Calculated properties

With transition-state theory on r²SCAN+rVV10, we obtain for the reaction [C4H9S]* + HfCl4 → Cl* + [C4H9S]HfCl3* at a full inhibitor layer of butanethiol (bound by BuSH + OH* → C4H9S* + H2O; 3.8 per nm²) on HfO2(-111) (monoclinic, hydroxylated, terminal OH 2.3/nm², bridging OH 2.3/nm²) (1.31 nm² cell, gas at 10 Pa) (remark: not checked against measurements; from a constrained structure, not a true saddle; in the adsorbed product the ligand only bridges to the surface; the top may be a constrained point on the way into the layer; the top of the way in, as none of the reaction's own was located; with estimated vibrations) a log10 kr (reverse reaction, kr in s⁻¹) at 250 °C of -0.2. With transition-state theory on optB88-vdW//r²SCAN+rVV10, we obtain for the reaction [C6H3N3]H* + RuO4 → [C6H3N3]ORuO2(OH)* at a full inhibitor layer of benzotriazole (bound by benzotriazole → C6H4N3* + ½ H2; 5.0 per nm²), less one molecule per cell, on bare TiN(100) surface (1.78 nm² cell, gas at 10 Pa) (remark: not checked against measurements; the adsorbed precursor is ionized, so this holds only at about one per cell; with estimated vibrations) a log10(k/s⁻¹) from the adsorbed state at 250 °C of 2.0.